Computed values

sapphire (Al2O3), Ge(Al)–v(O) complex
functional: HSE06
remark: Ge_Al–v_O(-3) can rearrange into a lower defect; Ge_Al–v_O can rearrange into a lower defect
net spin moment at charge -3: 0 μ_B

triclinic In4Sn3O12 (P1), (20-1) surface plane, top layer O, then O and O, from the bulk band edges
functional: HSE06
E_vac − E_VBM: 7.99 eV